DFT results

[r2SCAN] interstitial hydrogen close to the interface of SiO₂ with the (112̄0) face of 4H-SiC, 4.3 Å from interface 1 in a-SiO₂, bonded to 1 O for q = +1 and to 1 Si for q = -1 (remark: one site in one model; shallow levels aren't counted): most stable defect charge state at the valence-band edge of 4H-SiC = 1 e, lowest-formation-energy charge state at the 4H-SiC conduction band minimum = -1 e